Calculated properties

1. Ta2N [P-31m], interstitial Br, most stable site, Br next to 6 Ta and 3 N, host Ta/N displaced off the lattice sites: r2SCAN d_min(Br-Ta) 2.34 Å, d_min(Br-N) 2.81 Å, off-centre distance of bromine from the closest ideal nitrogen site (vacated) 0.83 Å, Br displacement from the center of the nearest Ta vacancy 1.5 Å